Simulation summary

formula; space group; case; functional; result
WRh2Co; Ama2; -; HSE; "mean density of states in a window of roughly ±0.2 eV centred on EF 0.400 states/eV per atom; spin polarization P close to the Fermi level 27.92 %; largest on-site spin moment 1.933 μB"
Pt5Pd4; Immm; (010) surface, thickness t = 16.5 Å; rMS-RPBEl; mean density of states in a window of roughly ±0.2 eV centred on EF 1.945 states/eV per atom